Simulation summary

Calculations on triclinic Co3O2F4 [P-1] with r²SCAN+U yield a CB effective mass m_e* at 24° from the a* direction of 24 m₀.
Calculations on Cs3CoBr5 [I4/mcm] with r²SCAN+U+rVV10 yield a conduction-band effective mass parallel to the ab plane of 47 m₀ and an electron m* (∥ c) of 7.5 m₀.
With r²SCAN+rVV10, we obtain for Cs2Cu2HfTe4 [C222] an effective electron mass in the a direction of 0.39 m₀, an electron m* (∥ c) of 0.49 m₀ and an electron effective mass along the b axis of 1.0 m₀.
Calculations on C32H28Cl4CuN6O2 [P-1] with r²SCAN+rVV10 yield an electron effective mass along the b axis of 6.9 m₀ and a CB effective mass m_e* at 7° from the a* direction of 28 m₀.
With r²SCAN+U+rVV10, we obtain for trigonal PbCdMnCl6 [P-31c] a conduction-band effective mass parallel to the ab plane of 1.2 m₀ and an electron m* (∥ c) of 1.0 m₀.
Calculations on monoclinic Rb3Ac2NpS6 [C2/m] with r²SCAN+rVV10 yield an electron effective mass along the b axis of 0.58 m₀, a CB effective mass m_e* at 6° from the a* direction of 0.61 m₀ and an effective mass m_n* for electrons 6° away from the c axis of 0.70 m₀.
Calculations on monoclinic RbInP2S7 [C2] with r²SCAN+rVV10 yield a CB effective mass m_e* at 20° from the a* direction of 1.4 m₀, an electron effective mass along the b axis of 1.6 m₀ and an effective mass m_n* for electrons 20° away from the c axis of 4.7 m₀.
With r²SCAN+U, we obtain for V(SO4)2 [P1] an electron effective mass along an axis tilted 10 degrees from [1−1−1] of 10 m₀, an electron effective mass along an axis tilted 15 degrees from [01−1] of 16 m₀ and an electron m* at 15° relative to the a axis of 34 m₀.
Calculations on monoclinic AgBSe2 [P2_1] with r²SCAN+rVV10 yield an electron effective mass along an axis tilted 14 degrees from [101] of 0.41 m₀, an electron effective mass along the b axis of 0.69 m₀ and an electron m* at 20° relative to the a axis of 6.6 m₀.
With DFT-r2SCAN, we obtain for tetragonal Zn4O3S [I-42m] a conduction-band effective mass parallel to the ab plane of 0.20 m₀ and an electron m* (∥ c) of 0.18 m₀.
With r²SCAN+U, we obtain for tetragonal Mg30ZnCrO32 [P4/mmm] a conduction-band effective mass parallel to the ab plane of 3.0 m₀ and an electron m* (∥ c) of 9.1 m₀.
Calculations on monoclinic VSbSe4 [C2/m] with r²SCAN+rVV10 yield an electron effective mass along the b axis of 0.21 m₀, an electron m* at 14° relative to the a axis of 1.3 m₀ and an electron effective mass at 14° from the normal to the ab plane of 8.8 m₀.
With r²SCAN+rVV10, we obtain for monoclinic Ba2GeAs2 [P2_1/c] an effective mass m_n* for electrons 2° away from the c axis of 0.30 m₀, an electron effective mass along the b axis of 0.74 m₀ and a CB effective mass m_e* at 2° from the a* direction of 3.6 m₀.
Calculations on trigonal CsMgInCl6 [P312] with r²SCAN+rVV10 yield a conduction-band effective mass parallel to the ab plane of 0.96 m₀ and an electron m* (∥ c) of 1.0 m₀.
Calculations on monoclinic Sr2MoO5 [C2/m] with DFT-r2SCAN yield an effective mass m_n* for electrons 17° away from the c axis of 7.2 m₀, an electron effective mass along the b axis of 7.9 m₀ and a CB effective mass m_e* at 17° from the a* direction of 15 m₀.
Calculations on cristobalite-like boron orthophosphate with DFT-r2SCAN yield a conduction-band effective mass parallel to the ab plane of 0.57 m₀ and an electron m* (∥ c) of 0.57 m₀.